Computed values

Crystal  Space group  Method  Result
TlHgInTe4  I-4  r2SCAN  density 6.68 g/cm³; energy above competing phases 50 meV/atom; cohesive energy 2.29 eV/atom
Li2CoH4  I4/mmm  r2SCAN  density 2.57 g/cm³; energy above competing phases 33 meV/atom; cohesive energy 2.80 eV/atom; states at Fermi level 0.10 per eV per atom
CaPdTl  P-62m  r2SCAN  density 8.41 g/cm³; energy above competing phases -33 meV/atom; cohesive energy 3.37 eV/atom; states at Fermi level 0.49 per eV per atom
CsNa2PS4  Pmn2_1  r²SCAN+rVV10  density 2.73 g/cm³; cohesive energy 3.45 eV/atom
Li2BaCd2Ge2  R-3m  r²SCAN+rVV10  density 5.52 g/cm³; energy above competing phases 27 meV/atom; cohesive energy 2.74 eV/atom; states at Fermi level 0.13 per eV per atom
BeB2P3  Imm2  r2SCAN  density 2.70 g/cm³; energy above competing phases 127 meV/atom; cohesive energy 4.70 eV/atom; states at Fermi level 0.16 per eV per atom
Mg2ZnBN3  P63/mmc  r2SCAN  density 3.27 g/cm³; cohesive energy 4.50 eV/atom
Y3CI4  C2/m  r²SCAN+rVV10  density 5.36 g/cm³; energy above competing phases 20 meV/atom; cohesive energy 4.65 eV/atom; states at Fermi level 0.23 per eV per atom
BeICl  C2/c  r²SCAN+rVV10  density 3.26 g/cm³; cohesive energy 3.38 eV/atom
SrZn5  P6/mmm  r²SCAN+rVV10  density 6.42 g/cm³; energy above competing phases 24 meV/atom; cohesive energy 1.96 eV/atom; states at Fermi level 0.32 per eV per atom
Cu7Al  Fm-3m  r2SCAN  density 8.32 g/cm³; energy above competing phases 9 meV/atom; cohesive energy 3.95 eV/atom; states at Fermi level 0.25 per eV per atom
Y3Ni  Pnma  r2SCAN  density 5.07 g/cm³; energy above competing phases -11 meV/atom; cohesive energy 4.46 eV/atom; states at Fermi level 0.94 per eV per atom
Cs2Ba2SnSe  R-3m  r2SCAN  density 4.16 g/cm³; energy above competing phases 102 meV/atom; cohesive energy 2.85 eV/atom
Zr6PbBi  Pm-3  PBEsol  density 9.03 g/cm³; states at Fermi level 1.51 per eV per atom
RaSrMg2Se4  Cm  PBEsol  density 4.98 g/cm³
LiSbSBr2  Cmcm  r²SCAN+rVV10  density 4.44 g/cm³; cohesive energy 3.06 eV/atom